DFT results

Compound	System	Theory	Remark	Activation energy E_a (reference: reactants adsorbed separately) [eV]
the reaction RhCl(CO)2* + O* → RhCl(CO)* + CO2* on Rh(211)	-	RPBE//rev-vdW-DF2	the saddle is only one stage's, and another may be higher; DFT didn't follow the whole path	1.25
the reaction Ru(Cp)* + H* → Ru* + CpH* on Ru(0001)	-	optB88-vdW//rev-vdW-DF2	the same calculation in rev-vdW-DF2 missed its lab check; the saddle is only one stage's, and another may be higher; DFT didn't follow the whole path	1.67
reaction Ta(Cp)* + H* → Ta* + CpH* on Al-terminated Al3Ta(110)	-	r2SCAN+rVV10//rev-vdW-DF2	the same calculation in rev-vdW-DF2 missed its lab check; only an estimate, as no saddle converged	3.24
surface reaction BH3(ads) + F(ads) → BH2(ads) + HF(ads) on Mo(110)	-	r2SCAN+rVV10//rev-vdW-DF2	the same calculation in rev-vdW-DF2 missed its lab check	1.88
the reaction Ir(Me-amd)(CO)2* + O* → Ir(CO)2* + CH3NC(CH3)(O)NCH3* on Ir(111)	Me-amd: N,N'-dimethylacetamidinate	RPBE//rev-vdW-DF2	only an estimate, as no saddle converged; further bonds break past the saddle	1.86
RhH(PF3)2* + H* -> Rh(PF3)2* + H2* on Al/Rh-terminated RhAl (110)	-	RPBE//rev-vdW-DF2	a much lower path may exist; only an estimate, as no saddle converged	1.65
step CpTiCl3 + AlCl2 -> CpTiCl2 + AlCl3 (all species adsorbed) on Al-terminated gamma-TiAl(110)	-	r2SCAN+rVV10//rev-vdW-DF2	the same calculation in rev-vdW-DF2 missed its lab check; the energy of spin polarization is rev-vdW-DF2's; the program warned about an electronic state; the saddle is only one stage's, and another may be higher; a lower minimum lies just before the saddle; DFT didn't follow the whole path; the slab's lower magnetic state isn't used	0.14
surface reaction CH3C(CH)NC(CH3)NC(CH2)CH2(ads) + O(ads) → CH3C(C)NC(CH3)NC(CH2)CH2(ads) + OH(ads) on Cu(111)	-	RPBE//rev-vdW-DF2	-	1.50
surface reaction Mo(OH)Cl4* + H* → MoCl4* + H2O* on the Si-terminated (112) surface of tetragonal MoSi2	-	RPBE//rev-vdW-DF2	the surface itself rearranges; the saddle is only one stage's, and another may be higher; DFT didn't follow the whole path	1.63
surface step Al(C2H5)2* + ScCl3* → Al(C2H5)2Cl* + ScCl2* on the Al/Sc-terminated (111) face of Al3Sc	-	rev-vdW-DF2	this method missed its lab check; a lower path, on which other bonds change too, may exist; only an estimate, as no saddle converged	1.03
the reaction NH2* + O* → NH* + OH* on Si-terminated TaSi2(10-12)	-	r2SCAN+rVV10//rev-vdW-DF2	the same calculation in rev-vdW-DF2 missed its lab check; the surface itself rearranges; the barrier may be too low, as DFT didn't follow the whole path	1.23
hydrogen transfer step MeC(NiPr)2* + H2O* → MeC(NiPr)(NHiPr)* + OH* on Co(0001)	HiPr-amd: N,N'-diisopropylacetamidine, iPr-amd: N,N'-diisopropylacetamidinate	RPBE//rev-vdW-DF2	-	0.55